Computed values

compound & space group & functional & remark & conduction-band effective mass [mₑ] \\
\hline
Al2Ga3P3Se3 & No. 6 & PBEsol & - & 0.23 \\
CdPb3Se3Te & No. 160 & v2-sregTM & - & 0.45 \\
HgGa4Sb4Te & No. 160 & HSE06 & - & 0.03 \\
RbNa2H2F & No. 139 & TM & - & 1.11 \\
Bi4As2Se3 & No. 164 & LDA & - & 0.09 \\
Cs2GeCl5I & No. 107 & r2SCAN+D3(BJ) & - & 0.50 \\
Cs2KInCl6 & No. 148 & BLYP & - & 0.67 \\
LiTaOsSi & No. 216 & mBEEF & - & 0.31 \\
InGa2AlSb2As2 & No. 38 & r2SCAN & doubtful: the gap is so narrow that the bands may be inverted & 0.14 \\
RaSrPd2O6 & P3m1 & r2SCAN & - & 3.28 \\
Rb6OTe2 & No. 164 & r2SCAN & - & 0.31 \\
SrCaPb2TeSe3 & No. 6 & r2SCAN-L & - & 0.25 \\
Cd2Hg3S3Se2 & No. 44 & r2SCAN+D3(BJ) & doubtful: the gap is so narrow that the bands may be inverted & 0.03 \\
Sn3As2P & No. 12 & SCAN+rVV10 & doubtful: the gap is so narrow that the bands may be inverted & 0.08 \\
ordered Si1.5Ge1.5N4 & No. 9 & GAM & - & 0.39 \\
BaZrSb2O8 & P-3m1 & r2SCAN & - & 0.49 \\